Calculated properties

a Si dangling bond bonded to two O atoms and one Si atom near the interface between SiO2 and Si(110) (1.4 Å into the amorphous SiO2 from interface 1, total charge 0, reaction: Si• + H2 → Si-H + H) was studied in HSE06 (remark: one path at one site in one model; the released atom ends up bonded, not free; this method missed its lab check), where its E_TS − E_IS equals 0.84 eV, its activation energy for the reverse reaction, E_a,r equals 0.82 eV and its energy change of the reaction (products minus reactants) equals 0.02 eV.
Within r²SCAN, an undercoordinated C atom with three Si neighbours near the interface of 4H-SiC/SiO2 on the polar faces of the 4H-SiC (0.8 Å into the 4H-SiC from interface 2, the C face, (000-1), of 4H-SiC against SiO2, total charge 0, reaction: C• + H2 → C-H + H) (remark: one path at one site in one model; the same calculation in HSE06 missed its lab check) is found to have an E_TS − E_IS of 0.66 eV, an activation energy for the reverse reaction, E_a,r of 0.43 eV and an energy change of the reaction (products minus reactants) of 0.23 eV.
Within r²SCAN, an ordinary Si-O bond in the near-interface region of a-SiO2 on a-InGaZnO4, model 2 (2.1 Å into the amorphous SiO2 from interface 1, total charge 0, reaction: Si-O + a free H atom → Si• + H-O) (remark: one path at one site in one model; an end point may not be fully relaxed; a higher saddle may be missing; more than one step, with one saddle converged; not checked against measurements) is found to have an E_TS − E_IS of 0.81 eV.
Within LC-ωPBE, a threefold-coordinated Si atom bonded to two O and one Si near the interface of SiO2 on Si0.75Ge0.25(110) strained to the in-plane lattice constant of Si (1.4 Å into the amorphous SiO2 from interface 1, total charge 0, reaction: Si• + NH3 → Si-NH2 + H) (remark: one path at one site in one model; the released atom ends up bonded, not free; an end point may not be fully relaxed; more than one step, with one saddle converged; not checked against measurements) is found to have an E_TS − E_IS of 0.20 eV.
Within HISS, a Si dangling bond (backed by two Si and one O) near the interface of HfO2/SiO2 on Si(001) (0.6 Å into the Si from interface 1, the upper (001) face of Si against SiO2, total charge 0, reaction: Si-F + H2O → Si-OH + HF) (remark: one path at one site in one model; not checked against measurements) is found to have an E_TS − E_IS of 1.37 eV, an activation energy for the reverse reaction, E_a,r of 3.00 eV and an energy change of the reaction (products minus reactants) of -1.63 eV.
Within r²SCAN+rVV10, a regular Si-N bond near the interface of Si3N4 on the polar faces of GaN (1.1 Å into the amorphous Si3N4 from interface 2, the N face, (000-1), of GaN against Si3N4, total charge 0, reaction: Si-N + H2O → Si-OH + H-N) (remark: one path at one site in one model; the bonds that change differ from those named; an end point may not be fully relaxed; may include a change elsewhere in the stack; more than one step, with one saddle converged; not checked against measurements) is found to have an E_TS − E_IS of 1.66 eV.
V_O near the interface of HfO2/SiO2 on Si0.75Ge0.25(001) pseudomorphically strained to Si (0.3 Å into the Si0.75Ge0.25 from interface 1, the upper (001) face of Si0.75Ge0.25 against SiO2, total charge 0, reaction: among the atoms of Si-Si + HCl, a step that breaks Si-Si and O-H and forms Si-H and Si-H) was studied in r²SCAN+rVV10 (remark: one path at one site in one model; a more direct path may be much lower; not checked against measurements), where its E_TS − E_IS equals 1.83 eV.